r2SCAN with spin–orbit coupling run on Sr2SnTe2S2 (space group P21/m), holes (remark: The undoped crystal's own electrons and holes change the coefficient by 10 μV/K or more up to 10¹⁸ per cm³ at 600 K and up to 10¹⁹ at 900 K, and the second set's often at heavier doping and lower temperature too. Those values, of which some even have their sign reversed, hang on the gap, and on giving electrons and holes the same relaxation time. r2SCAN usually makes a gap too narrow. HSE06 gives these bands a gap of 0.87 eV) finished: highest power factor over relaxation time (300 K) = 3.2 ×10¹⁰ W/(m K² s), highest power factor over relaxation time (600 K) = 8.4 ×10¹⁰ W/(m K² s), highest power factor over relaxation time (900 K) = 13 ×10¹⁰ W/(m K² s)